First-principles data

ordered Cd0.25Zn0.25Hg0.5S0.25Te0.75 [Amm2, #38] by OFR2 -> mixing energy relative to CdHg3STe3 and CdZn3STe3 in the Amm2 structure 2.251 meV/atom